Simulation summary

With r2SCAN+rVV10, we obtain for W5Se6Te4 (space group P-3m1, #164) a mass per unit volume of 9.256 g/cm3, an average nearest-neighbour interatomic distance of 2.607 angstrom, a unit-cell parameter a of 3.398 angstrom, a c-axis lattice parameter of 34.14 angstrom and an avg. NN distance at the W site (6 neighbors) of 2.621 angstrom.
Calculations on Al5Cu4 (space group P-1, #2) with r2SCAN meta-GGA yield a mass per unit volume of 5.298 g/cm3, an average nearest-neighbour interatomic distance of 2.545 angstrom, a unit-cell parameter a of 4.675 angstrom, a cell length b of 4.682 angstrom, a c-axis lattice parameter of 6.851 angstrom and an avg. NN distance at the Cu site (12 neighbors) of 2.672 angstrom.
Calculations on GaCu2La (space group R-3m, #166) with r2SCAN meta-GGA yield a mass per unit volume of 7.158 g/cm3, an average nearest-neighbour interatomic distance of 2.612 angstrom, a unit-cell parameter a of 4.239 angstrom, a c-axis lattice parameter of 15.01 angstrom and a closest interatomic contact involving copper of 2.492 angstrom.
Calculations on MoMnPb2O6 (space group I4/m, #87) with DFT (PBEsol) yield a mass per unit volume of 8.912 g/cm3, an average nearest-neighbour interatomic distance of 2.077 angstrom, a unit-cell parameter a of 5.382 angstrom, a c-axis lattice parameter of 8.508 angstrom and an avg. NN distance at the Pb site (12 neighbors) of 2.808 angstrom.
Calculations on Ni5Rh4Ru2 (space group P-1, #2) with DFT (PBEsol) yield a mass per unit volume of 11.28 g/cm3, an average nearest-neighbour interatomic distance of 2.530 angstrom, a unit-cell parameter a of 4.450 angstrom, a cell length b of 5.750 angstrom, a c-axis lattice parameter of 5.763 angstrom and an avg. NN distance at the Ru site (12 neighbors) of 2.572 angstrom.
Calculations on Zr2TiBi (space group Cmcm) with DFT (PBEsol) yield a mass per unit volume of 8.418 g/cm3, an average nearest-neighbour interatomic distance of 2.890 angstrom, a unit-cell parameter a of 3.906 angstrom, a cell length b of 20.09 angstrom, a c-axis lattice parameter of 4.418 angstrom and an avg. NN distance at the Zr site (12 neighbors) of 3.118 angstrom.
With r2SCAN+D3(BJ), we obtain for HfZr2S4Se2 (space group Cm, #8) a mass per unit volume of 5.072 g/cm3, an average nearest-neighbour interatomic distance of 2.573 angstrom, a unit-cell parameter a of 19.18 angstrom, a cell length b of 3.693 angstrom, a c-axis lattice parameter of 5.981 angstrom and a β (conventional cell) of 90.13 degrees.
With r2SCAN meta-GGA, we obtain for Fe12Si5 (space group R32, #155) a mass per unit volume of 6.779 g/cm3, an average nearest-neighbour interatomic distance of 2.316 angstrom, a unit-cell parameter a of 6.631 angstrom, a c-axis lattice parameter of 15.64 angstrom and an average distance from the Fe site to its first coordination shell of 2.614 angstrom.
With r2SCAN meta-GGA, we obtain for ZnSn3N2 (space group P6_3/mmc, #194) a mass per unit volume of 7.432 g/cm3, an average nearest-neighbour interatomic distance of 2.503 angstrom, a unit-cell parameter a of 3.253 angstrom, a c-axis lattice parameter of 21.92 angstrom and an average distance from the Sn site to its first coordination shell of 2.425 angstrom.
With r2SCAN meta-GGA, we obtain for Mo4V2Ta3 (space group P-3m1, #164) a mass per unit volume of 12.02 g/cm3, an average nearest-neighbour interatomic distance of 2.686 angstrom, a unit-cell parameter a of 4.476 angstrom, a c-axis lattice parameter of 8.194 angstrom and an avg. NN distance at the V site (14 neighbors) of 2.916 angstrom.
With DFT (PBEsol), we obtain for Ag3Co5 (space group Pmm2, #25) a mass per unit volume of 9.978 g/cm3, an average nearest-neighbour interatomic distance of 2.499 angstrom, a unit-cell parameter a of 2.612 angstrom, a cell length b of 8.496 angstrom, a c-axis lattice parameter of 4.637 angstrom and an avg. NN distance at the Ag site (12 neighbors) of 2.662 angstrom.
Calculations on SnAu2Te3 (space group Cmc2_1, #36) with r2SCAN meta-GGA yield a mass per unit volume of 7.613 g/cm3, an average nearest-neighbour interatomic distance of 2.735 angstrom, a unit-cell parameter a of 13.48 angstrom, a cell length b of 7.794 angstrom, a c-axis lattice parameter of 7.437 angstrom and an avg. NN distance at the Au site (4 neighbors) of 2.734 angstrom.
Calculations on Ir3Nb2 (space group I4/mmm, #139) with r2SCAN meta-GGA yield a mass per unit volume of 15.72 g/cm3, an average nearest-neighbour interatomic distance of 2.683 angstrom, a unit-cell parameter a of 3.341 angstrom, a c-axis lattice parameter of 14.43 angstrom and an avg. NN distance at the Ir site (14 neighbors) of 2.949 angstrom.
Calculations on IrPb2O4 (space group I4/mmm, #139) with r2SCAN meta-GGA yield a mass per unit volume of 11.11 g/cm3, an average nearest-neighbour interatomic distance of 2.132 angstrom, a unit-cell parameter a of 3.950 angstrom, a c-axis lattice parameter of 12.85 angstrom and an avg. NN distance at the Pb site (9 neighbors) of 2.741 angstrom.
Calculations on CoPt7 (space group Fm-3m) (-2% biaxial strain in the (001) plane) with DFT (PBEsol) yield a mass per unit volume of 20.62 g/cm3, an average nearest-neighbour interatomic distance of 2.687 angstrom, a shortest bond length from Pt to its first coordination sphere of 2.687 angstrom, a largest Pt–ligand distance in the first coordination shell of 2.748 angstrom and a strain along the (001) plane normal of 2.399 %.
Calculations on CuTl5 (space group P4/mmm) with r2SCAN meta-GGA yield a mass per unit volume of 11.41 g/cm3, an average nearest-neighbour interatomic distance of 3.142 angstrom, a unit-cell parameter a of 3.364 angstrom, a c-axis lattice parameter of 13.96 angstrom and an average distance from the Tl site to its first coordination shell of 3.388 angstrom.
With DFT (PBEsol), we obtain for AlTl2Mn5 (space group I4/mmm, #139) (remark: not the ground state) a mass per unit volume of 10.25 g/cm3, an average nearest-neighbour interatomic distance of 2.595 angstrom, a unit-cell parameter a of 4.010 angstrom, a c-axis lattice parameter of 14.32 angstrom and an avg. NN distance at the Tl site (8 neighbors) of 2.845 angstrom.
With DFT (PBEsol), we obtain for Co6NiTi (space group P4/mmm, #123) (P4/mmm ordered phase, 67% dissimilar pairs) a mass per unit volume of 8.835 g/cm3 and an average nearest-neighbour interatomic distance of 2.427 angstrom.
Calculations on InSc3La4O12 (space group P-1, #2) with r2SCAN meta-GGA yield a mass per unit volume of 6.106 g/cm3, an average nearest-neighbour interatomic distance of 2.163 angstrom, a unit-cell parameter a of 5.695 angstrom, a cell length b of 5.845 angstrom, a c-axis lattice parameter of 8.147 angstrom and an avg. NN distance at the Sc site (6 neighbors) of 2.115 angstrom.
With DFT (PBEsol), we obtain for SnMg3SSe3 (space group Cm, #8) a mass per unit volume of 4.505 g/cm3, an average nearest-neighbour interatomic distance of 2.702 angstrom, a unit-cell parameter a of 13.02 angstrom, a cell length b of 3.899 angstrom, a c-axis lattice parameter of 6.799 angstrom and a β (conventional cell) of 100.3 degrees.
With r2SCAN meta-GGA, we obtain for La2Ni2Au3 (space group C2/m) a mass per unit volume of 11.70 g/cm3, an average nearest-neighbour interatomic distance of 2.702 angstrom, a unit-cell parameter a of 9.824 angstrom, a cell length b of 4.276 angstrom, a c-axis lattice parameter of 7.253 angstrom and a β (conventional cell) of 113.3 degrees.
With r2SCAN meta-GGA, we obtain for Al8P2As4BiSb (space group I-42m) a mass per unit volume of 3.929 g/cm3, an average nearest-neighbour interatomic distance of 2.472 angstrom, a unit-cell parameter a of 5.769 angstrom, a c-axis lattice parameter of 23.07 angstrom and an avg. NN distance at the Al site (4 neighbors) of 2.500 angstrom.
With DFT (PBEsol), we obtain for Na5CsAs2 (space group Immm, #71) a mass per unit volume of 2.555 g/cm3, an average nearest-neighbour interatomic distance of 3.025 angstrom, a unit-cell parameter a of 5.001 angstrom, a cell length b of 8.877 angstrom, a c-axis lattice parameter of 11.64 angstrom and an avg. NN distance at the Cs site (8 neighbors) of 3.898 angstrom.
Calculations on TiHfScKO6 (space group F-43m, #216) with r2SCAN meta-GGA yield a mass per unit volume of 5.452 g/cm3, an average nearest-neighbour interatomic distance of 2.109 angstrom, a unit-cell parameter a of 7.911 angstrom and an avg. NN distance at the Sc site (12 neighbors) of 2.797 angstrom.
Calculations on K2BaGeSSe3 (space group P1, #1) with HSE06 hybrid DFT yield a mass per unit volume of 3.772 g/cm3, an average nearest-neighbour interatomic distance of 2.622 angstrom, a unit-cell parameter a of 6.488 angstrom, a cell length b of 6.495 angstrom, a c-axis lattice parameter of 7.189 angstrom and an avg. NN distance at the K site (5 neighbors) of 3.318 angstrom.
Calculations on RhCoMo4 (space group F-43m, #216) with r2SCAN meta-GGA yield a mass per unit volume of 9.761 g/cm3, an average nearest-neighbour interatomic distance of 2.672 angstrom, a unit-cell parameter a of 7.187 angstrom and an avg. NN distance at the Mo site (6 neighbors) of 2.541 angstrom.
With r2SCAN+D3(BJ), we obtain for HfW2S2Se2Te2 (space group P3m1, #156) a mass per unit volume of 8.494 g/cm3, an average nearest-neighbour interatomic distance of 2.623 angstrom, a unit-cell parameter a of 3.309 angstrom, a c-axis lattice parameter of 21.09 angstrom and an avg. NN distance at the Hf site (6 neighbors) of 2.899 angstrom.
With DFT (PBEsol), we obtain for YAu4Ga (space group Cmmm) a mass per unit volume of 13.73 g/cm3, an average nearest-neighbour interatomic distance of 2.720 angstrom, a unit-cell parameter a of 5.589 angstrom, a cell length b of 8.895 angstrom, a c-axis lattice parameter of 4.606 angstrom and an average distance from the Au site to its first coordination shell of 2.767 angstrom.
With r2SCAN meta-GGA, we obtain for HgNa2F6 (space group Fm-3m, #225) a mass per unit volume of 4.722 g/cm3, an average nearest-neighbour interatomic distance of 2.240 angstrom, a unit-cell parameter a of 7.975 angstrom and an avg. NN distance at the Na site (12 neighbors) of 2.821 angstrom.
With r2SCAN+D3(BJ), we obtain for C4Cl3CoO4Pb (space group R3, #146) a mass per unit volume of 3.074 g/cm3, an average nearest-neighbour interatomic distance of 1.588 angstrom, a unit-cell parameter a of 9.917 angstrom, a c-axis lattice parameter of 9.219 angstrom and an avg. NN distance at the Pb site (4 neighbors) of 2.482 angstrom.
Calculations on IrMn3 (space group I4/mmm, #139) with DFT (PBEsol) yield a mass per unit volume of 13.01 g/cm3, an average nearest-neighbour interatomic distance of 2.511 angstrom, a unit-cell parameter a of 3.570 angstrom, a c-axis lattice parameter of 14.30 angstrom and an avg. NN distance at the Ir site (12 neighbors) of 2.526 angstrom. In the lab, IrMn3 (L12 (AuCu3 type), Pm-3m) shows a density of 11070 kg/m³.
With DFT (PBEsol), we obtain for NbCsRb2O4 (space group I-42m, #121) a mass per unit volume of 3.917 g/cm3, an average nearest-neighbour interatomic distance of 2.217 angstrom, a unit-cell parameter a of 6.161 angstrom, a c-axis lattice parameter of 10.29 angstrom and an avg. NN distance at the Cs site (4 neighbors) of 3.020 angstrom.